Within TASK, Au3In (Pmmn) (with the a axis shorter than b) (remark: not checked against measurements) is found to have a specific Sharvin conductance, (001) plane of 0.730 ×10¹⁵ S/m², a specific Sharvin conductance, (100) plane of 0.836 ×10¹⁵ S/m², a specific Sharvin conductance, (010) plane of 0.819 ×10¹⁵ S/m², a specific Sharvin conductance, (110) plane of 0.845 ×10¹⁵ S/m², a specific Sharvin conductance, (101) plane of 0.811 ×10¹⁵ S/m² and a specific Sharvin conductance, (011) plane of 0.781 ×10¹⁵ S/m².
Ca2 Mg1 Pt2 (#71) was studied in DFT-r2SCAN (remark: not checked against measurements), where its specific Sharvin conductance, (001) plane equals 0.381 ×10¹⁵ S/m², its specific Sharvin conductance, (100) plane equals 0.522 ×10¹⁵ S/m², its specific Sharvin conductance, (010) plane equals 0.557 ×10¹⁵ S/m², its specific Sharvin conductance, (110) plane equals 0.546 ×10¹⁵ S/m², its specific Sharvin conductance, (101) plane equals 0.523 ×10¹⁵ S/m² and its specific Sharvin conductance, (011) plane equals 0.526 ×10¹⁵ S/m².
Within DFT-PBEsol, Ir1 Zr1 (#63) (r2SCAN-relaxed structure, a < c < b) is found to have a specific Sharvin conductance, (001) plane of 0.366 ×10¹⁵ S/m², a specific Sharvin conductance, (100) plane of 0.612 ×10¹⁵ S/m², a specific Sharvin conductance, (010) plane of 0.228 ×10¹⁵ S/m², a specific Sharvin conductance, (110) plane of 0.605 ×10¹⁵ S/m², a specific Sharvin conductance, (101) plane of 0.555 ×10¹⁵ S/m² and a specific Sharvin conductance, (011) plane of 0.361 ×10¹⁵ S/m².
Within DFT-PBEsol, Hf9Ni11 (I4/m) (r2SCAN structure) is found to have a specific Sharvin conductance, (001) plane of 0.320 ×10¹⁵ S/m², a specific Sharvin conductance, (100) plane of 0.338 ×10¹⁵ S/m², a specific Sharvin conductance, (110) plane of 0.338 ×10¹⁵ S/m², a specific Sharvin conductance, (101) plane of 0.335 ×10¹⁵ S/m² and a specific Sharvin conductance, (111) plane of 0.338 ×10¹⁵ S/m².
Within r2SCAN+SOC, Ca1 Cd1 Sn1 (#189) (r²SCAN geometry) is found to have a specific Sharvin conductance, (0001) plane of 0.0433 ×10¹⁵ S/m², a specific Sharvin conductance, (10-10) plane of 0.0608 ×10¹⁵ S/m², a specific Sharvin conductance, (11-20) plane of 0.0616 ×10¹⁵ S/m² and a specific Sharvin conductance, (10-11) plane of 0.0532 ×10¹⁵ S/m².
Within DFT-r2SCAN, La1 Pd1 (#63) (remark: not checked against measurements) is found to have a specific Sharvin conductance, (001) plane of 0.725 ×10¹⁵ S/m², a specific Sharvin conductance, (100) plane of 0.551 ×10¹⁵ S/m², a specific Sharvin conductance, (010) plane of 0.505 ×10¹⁵ S/m², a specific Sharvin conductance, (110) plane of 0.563 ×10¹⁵ S/m², a specific Sharvin conductance, (101) plane of 0.674 ×10¹⁵ S/m² and a specific Sharvin conductance, (011) plane of 0.691 ×10¹⁵ S/m².
Within DFT-PBEsol, Rh5 Si3 (#55) (crystal structure from r2SCAN, cell edges c, a, b in order of increasing length) is found to have a specific Sharvin conductance, (001) plane of 0.439 ×10¹⁵ S/m², a specific Sharvin conductance, (100) plane of 0.436 ×10¹⁵ S/m², a specific Sharvin conductance, (010) plane of 0.318 ×10¹⁵ S/m², a specific Sharvin conductance, (110) plane of 0.407 ×10¹⁵ S/m², a specific Sharvin conductance, (101) plane of 0.433 ×10¹⁵ S/m² and a specific Sharvin conductance, (011) plane of 0.430 ×10¹⁵ S/m².
LaOs2Si2 (I4/mmm) (r2SCAN structure) was studied in r2SCAN+SOC, where its specific Sharvin conductance, (001) plane equals 0.601 ×10¹⁵ S/m², its specific Sharvin conductance, (100) plane equals 0.381 ×10¹⁵ S/m², its specific Sharvin conductance, (110) plane equals 0.387 ×10¹⁵ S/m², its specific Sharvin conductance, (101) plane equals 0.423 ×10¹⁵ S/m² and its specific Sharvin conductance, (111) plane equals 0.389 ×10¹⁵ S/m².
Within DFT-r2SCAN, hexagonal YPdAl (#189) (r²SCAN geometry) is found to have a specific Sharvin conductance, (0001) plane of 0.727 ×10¹⁵ S/m², a specific Sharvin conductance, (10-10) plane of 0.413 ×10¹⁵ S/m², a specific Sharvin conductance, (11-20) plane of 0.417 ×10¹⁵ S/m² and a specific Sharvin conductance, (10-11) plane of 0.696 ×10¹⁵ S/m².
Within LAK, Ca1 Ga2 Ni1 (#63) (r2SCAN-relaxed structure, a < c < b) is found to have a specific Sharvin conductance, (001) plane of 0.684 ×10¹⁵ S/m², a specific Sharvin conductance, (100) plane of 0.611 ×10¹⁵ S/m², a specific Sharvin conductance, (010) plane of 0.416 ×10¹⁵ S/m², a specific Sharvin conductance, (110) plane of 0.597 ×10¹⁵ S/m², a specific Sharvin conductance, (101) plane of 0.629 ×10¹⁵ S/m² and a specific Sharvin conductance, (011) plane of 0.638 ×10¹⁵ S/m².
Within DFT-PBEsol, Sb1 Zr1 (#198) (r²SCAN geometry) is found to have a specific Sharvin conductance, (001) plane of 0.399 ×10¹⁵ S/m², a specific Sharvin conductance, (110) plane of 0.389 ×10¹⁵ S/m² and a specific Sharvin conductance, (111) plane of 0.400 ×10¹⁵ S/m².
LuNiGe3 (Cmmm) (r2SCAN structure, axes c < a < b) was studied in r2SCAN+SOC, where its specific Sharvin conductance, (111) plane equals 0.407 ×10¹⁵ S/m².
C2 Lu1 Ni1 (#38) (r2SCAN-optimized geometry with lattice parameters a < b < c) was studied in DFT-HSE06 (remark: the lattice has imaginary phonons at 295 K in one or more functionals), where its specific Sharvin conductance, (111) plane equals 0.430 ×10¹⁵ S/m².
B1 yttrium monoselenide (r²SCAN geometry) was studied in LAK (remark: the lattice has imaginary phonons at 295 K in one or more functionals), where its specific Sharvin conductance, (001) plane equals 0.652 ×10¹⁵ S/m², its specific Sharvin conductance, (110) plane equals 0.714 ×10¹⁵ S/m² and its specific Sharvin conductance, (111) plane equals 0.736 ×10¹⁵ S/m².
Within DFT-HSE06, Heusler Au2ZrIn (r²SCAN geometry) is found to have a specific Sharvin conductance, (001) plane of 0.490 ×10¹⁵ S/m², a specific Sharvin conductance, (110) plane of 0.507 ×10¹⁵ S/m² and a specific Sharvin conductance, (111) plane of 0.544 ×10¹⁵ S/m².
Within LAK, Mo1 Ni1 P8 (#163) (r²SCAN geometry) is found to have a specific Sharvin conductance, (0001) plane of 0.0771 ×10¹⁵ S/m², a specific Sharvin conductance, (10-10) plane of 0.0468 ×10¹⁵ S/m², a specific Sharvin conductance, (11-20) plane of 0.0475 ×10¹⁵ S/m² and a specific Sharvin conductance, (10-11) plane of 0.0562 ×10¹⁵ S/m².
NiCuSb2 (P-3m1) was studied in LAK (remark: not checked against measurements), where its specific Sharvin conductance, (0001) plane equals 0.536 ×10¹⁵ S/m², its specific Sharvin conductance, (10-10) plane equals 0.664 ×10¹⁵ S/m², its specific Sharvin conductance, (11-20) plane equals 0.673 ×10¹⁵ S/m², its specific Sharvin conductance, (10-11) plane equals 0.609 ×10¹⁵ S/m² and its ballistic conductance per area, mean over all planes equals 0.619 ×10¹⁵ S/m².
Cu2 Si2 Y1 (#139) (r²SCAN geometry) was studied in r2SCAN+SOC, where its specific Sharvin conductance, (001) plane equals 0.482 ×10¹⁵ S/m², its specific Sharvin conductance, (100) plane equals 0.459 ×10¹⁵ S/m², its specific Sharvin conductance, (110) plane equals 0.433 ×10¹⁵ S/m², its specific Sharvin conductance, (101) plane equals 0.466 ×10¹⁵ S/m² and its specific Sharvin conductance, (111) plane equals 0.440 ×10¹⁵ S/m².
Within r2SCAN+SOC, Ca1 Cu1 In2 (#63) (r2SCAN-relaxed structure, a < c < b) is found to have a specific Sharvin conductance, (001) plane of 0.344 ×10¹⁵ S/m², a specific Sharvin conductance, (100) plane of 0.418 ×10¹⁵ S/m², a specific Sharvin conductance, (010) plane of 0.331 ×10¹⁵ S/m², a specific Sharvin conductance, (110) plane of 0.418 ×10¹⁵ S/m², a specific Sharvin conductance, (101) plane of 0.409 ×10¹⁵ S/m² and a specific Sharvin conductance, (011) plane of 0.360 ×10¹⁵ S/m².
Within DFT-HSE06, Li13 Sn5 (#164) (r²SCAN geometry) is found to have a specific Sharvin conductance, (0001) plane of 0.208 ×10¹⁵ S/m², a specific Sharvin conductance, (10-10) plane of 0.332 ×10¹⁵ S/m², a specific Sharvin conductance, (11-20) plane of 0.328 ×10¹⁵ S/m² and a specific Sharvin conductance, (10-11) plane of 0.323 ×10¹⁵ S/m².
Within r2SCAN+SOC, Ga2 La1 (#191) (r²SCAN geometry) (remark: the lattice has imaginary phonons at 295 K in one or more functionals) is found to have a specific Sharvin conductance, (0001) plane of 0.325 ×10¹⁵ S/m², a specific Sharvin conductance, (10-10) plane of 0.426 ×10¹⁵ S/m², a specific Sharvin conductance, (11-20) plane of 0.425 ×10¹⁵ S/m² and a specific Sharvin conductance, (10-11) plane of 0.401 ×10¹⁵ S/m².
Within LAK, Sc1 Sn2 (#141) (r²SCAN geometry) is found to have a specific Sharvin conductance, (001) plane of 0.286 ×10¹⁵ S/m², a specific Sharvin conductance, (100) plane of 0.508 ×10¹⁵ S/m², a specific Sharvin conductance, (110) plane of 0.493 ×10¹⁵ S/m², a specific Sharvin conductance, (101) plane of 0.506 ×10¹⁵ S/m² and a specific Sharvin conductance, (111) plane of 0.492 ×10¹⁵ S/m².
Within DFT-r2SCAN, Ga3 Rh1 (#136) (r²SCAN geometry) is found to have a specific Sharvin conductance, (001) plane of 0.160 ×10¹⁵ S/m², a specific Sharvin conductance, (100) plane of 0.105 ×10¹⁵ S/m², a specific Sharvin conductance, (110) plane of 0.105 ×10¹⁵ S/m², a specific Sharvin conductance, (101) plane of 0.135 ×10¹⁵ S/m² and a specific Sharvin conductance, (111) plane of 0.128 ×10¹⁵ S/m².
N1 V8 (#136) (r²SCAN geometry) was studied in DFT-PBEsol, where its specific Sharvin conductance, (001) plane equals 1.07 ×10¹⁵ S/m², its specific Sharvin conductance, (100) plane equals 0.620 ×10¹⁵ S/m², its specific Sharvin conductance, (110) plane equals 0.643 ×10¹⁵ S/m², its specific Sharvin conductance, (101) plane equals 1.03 ×10¹⁵ S/m² and its specific Sharvin conductance, (111) plane equals 1.00 ×10¹⁵ S/m².